[harmonic transition-state theory on rev-vdW-DF2] the reaction CH3CH2OH* → CH2CH2OH* + H* on Ir(111) precovered with 1.9 (Cp) per nm², 1.61 nm² cell (remark: this method missed its lab check on clean surfaces' barriers; the layer has a lower arrangement that the search missed): log10 kf(200 °C) in s⁻¹ = 4.3, log10 kf(300 °C) in s⁻¹ = 5.6, log10 kf(400 °C) in s⁻¹ = 6.5, log10 of the site-normalized backward rate constant in s⁻¹ at unit coverages, 300 °C = 4.9
[harmonic transition-state theory on RPBE//rev-vdW-DF2] loss of the cyclic C(CH2CH2)CHCHCHCH ligand from adsorbed Mo(cyclo-C(CH2CH2)CHCHCHCH) to the Mo(110) surface, leaving Mo* (remark: an adsorbate's ring lies on the surface, and has nearly left its metal; the barrier may be far too high, as the path may not begin at the reactant's lowest pose): log10 kf(200 °C) in s⁻¹ = 7.6, log10 kf(300 °C) in s⁻¹ = 8.5, log10 kf(400 °C) in s⁻¹ = 9.1
[harmonic transition-state theory on optB88-vdW//rev-vdW-DF2] the reaction SiH3SiH2SiH2* → SiH3SiH2* + SiH2* on Co/Si-terminated CoSi2(110) (remark: the same calculation in rev-vdW-DF2 missed its lab check on barriers; a bond is so stretched that an adsorbate may be little more than its pieces; the barrier may be far too high, as the path may not begin at the reactant's lowest pose): log10 kf(200 °C) in s⁻¹ = 7.0, log10 kf(300 °C) in s⁻¹ = 8.1, log10 kf(400 °C) in s⁻¹ = 8.8, log10 of the site-normalized backward rate constant in s⁻¹ at unit coverages, 300 °C = 5.2
[harmonic transition-state theory on r2SCAN+rVV10//rev-vdW-DF2] SiHN(CH3)2(ads) → N(CH3)2(ads) + SiH(ads) on NiSi(010) (Ni–Si termination, axis order b < a < c) (remark: the same calculation in rev-vdW-DF2 missed its lab check on barriers): log10 kf(200 °C) in s⁻¹ = 10.0, log10 kf(300 °C) in s⁻¹ = 10.6, log10 kf(400 °C) in s⁻¹ = 11.1, log10 of the site-normalized backward rate constant in s⁻¹ at unit coverages, 300 °C = 11.5
[harmonic transition-state theory on rev-vdW-DF2] elementary step *SiOC(CH3)(CHC(CH3)(O)) → *acac + *Si over Pt(111), acac: acetylacetonate (remark: this method missed its lab check on barriers): log10 kf(200 °C) in s⁻¹ = 4.0, log10 kf(300 °C) in s⁻¹ = 5.7, log10 kf(400 °C) in s⁻¹ = 7.0, log10 of the site-normalized backward rate constant in s⁻¹ at unit coverages, 300 °C = 11.4
[harmonic transition-state theory on optB88-vdW//rev-vdW-DF2] the reaction CH2NH2* → CH2NH* + H* on Si-terminated Mo5Si3(110) (remark: the same calculation in rev-vdW-DF2 missed its lab check on barriers): log10 kf(200 °C) in s⁻¹ = 2.5, log10 kf(300 °C) in s⁻¹ = 4.2, log10 kf(400 °C) in s⁻¹ = 5.3, log10 of the site-normalized backward rate constant in s⁻¹ at unit coverages, 300 °C = -1.9
[harmonic transition-state theory on rev-vdW-DF2] Al(CH2CHCH2)(CH3)2* → Al(CH2CHCH2)(CH3)* + CH3* on Al-terminated Ni2Al3(10-11) (remark: this method missed its lab check on barriers): log10 kf(200 °C) in s⁻¹ = 8.6, log10 kf(300 °C) in s⁻¹ = 9.2, log10 kf(400 °C) in s⁻¹ = 9.7, log10 of the site-normalized backward rate constant in s⁻¹ at unit coverages, 300 °C = 5.8, log10 of the reactive sticking coefficient at 300 °C = 0.0
[harmonic transition-state theory on rev-vdW-DF2] adsorbed-state conversion of Hf(NH)F3 into Hf(HF)NF2 on (100)-oriented HfN with hafnium/nitrogen surface termination (remark: this method missed its lab check on barriers; probably too high; no saddle, and the path may rise further): log10 kf(200 °C) in s⁻¹ = -18.1, log10 kf(300 °C) in s⁻¹ = -12.5, log10 kf(400 °C) in s⁻¹ = -8.5
[harmonic transition-state theory on rev-vdW-DF2] the reaction AlH(CH3)2* → Al(CH3)2* + H* on Al/Ni-terminated NiAl(110) precovered with 1.2 iPr-amd per nm², 1.64 nm² cell, iPr-amd: N,N'-diisopropylacetamidinate (remark: this method missed its lab check on clean surfaces' barriers): log10 kf(200 °C) in s⁻¹ = 12.6, log10 kf(300 °C) in s⁻¹ = 12.7, log10 kf(400 °C) in s⁻¹ = 12.8, log10 of the site-normalized backward rate constant in s⁻¹ at unit coverages, 300 °C = 11.0, log₁₀ of the reaction probability per gas-surface collision at 300 °C, without blocking by the layer = 0.0
[harmonic transition-state theory on optB88-vdW//rev-vdW-DF2] loss of one Cl atom from adsorbed BCl3 to the Rh(100) surface, leaving BCl2* and Cl* (remark: the same calculation in rev-vdW-DF2 missed its lab check on barriers): log10 kf(200 °C) in s⁻¹ = 13.0, log10 kf(300 °C) in s⁻¹ = 13.0, log10 kf(400 °C) in s⁻¹ = 13.0, log10 of the site-normalized backward rate constant in s⁻¹ at unit coverages, 300 °C = 3.9, log10 of the reactive sticking coefficient at 300 °C = 0.0
[harmonic transition-state theory on rev-vdW-DF2] dissociation of adsorbed SiF3N(CH3)2 into adsorbed N(CH3)2 and SiF3 on Si-terminated ZrSi2(021) (lattice parameters c < a < b) (remark: this method missed its lab check on barriers; DFT didn't follow the whole path): log10 kf(200 °C) in s⁻¹ = 5.9, log10 kf(300 °C) in s⁻¹ = 6.7, log10 kf(400 °C) in s⁻¹ = 7.3, log10 of the site-normalized backward rate constant in s⁻¹ at unit coverages, 300 °C = -2.5, log10 of the reactive sticking coefficient at 300 °C = -6.0
[harmonic transition-state theory on optB88-vdW//rev-vdW-DF2] the reaction Co(CO)2* → Co(CO)* + CO* on Al/Co-terminated CoAl(110) (remark: the same calculation in rev-vdW-DF2 missed its lab check on barriers; a ligand is bound by another atom than usual): log10 kf(200 °C) in s⁻¹ = 7.2, log10 kf(300 °C) in s⁻¹ = 8.2, log10 kf(400 °C) in s⁻¹ = 8.9